Computed values

* reduced-density amorphous InGaZnO<sub>4</sub> (ρ = 4.75 g cm⁻³), O atom (bonded to 3 In and 1 Ga; 3.19 Å from the defect) at interstitial H (charge -1; as H on metal; nearest metals Ga at 1.7 Å, In at 2.0 Å, In at 2.4 Å, In at 3.2 Å and Ga at 3.4 Å): DFT-r2SCAN (remark: such values missed their lab check; a learned potential made the glass; usually not the lowest form at this charge) quadrupole coupling C_Q of ¹⁷O -2.77 MHz, field-gradient asymmetry η 0.60
* ZnO(10-10) (wurtzite, P6_3mc, clean surface), etch step *Zn + *OH + HF(g) → *Zn-F + H2O(g) (HF turning OH into H2O; once the site has reacted with 1 HF), 1.34 nm² surface cell: r2SCAN+rVV10 (remark: not checked against measurements) reaction energy (from the separated reactants to the separated products) -0.17 eV
* a 4-atom Ir cluster on Si(111), with one CH3 on each top Si atom, unreacted with the surface: rev-vdW-DF2 (remark: the same calculation in r2SCAN+rVV10 missed its lab check) energy of the heaped or upright form less the flat-lying form -0.71 eV
* slab model of the orthorhombic Pca21 ZrO<sub>2</sub> (101) surface (free-standing, 8 cation layers), polar c axis, +3% in-plane biaxial strain, 1 OH⁻ on the P+ face and 1 H⁺ on the P− face per 39 Å²: PBEsol on r2SCAN+rVV10 geometries (remark: not checked against measurements; sensitive to the arrangement of H) vacuum level at the polarization's positive face minus that at its negative face 1.38 eV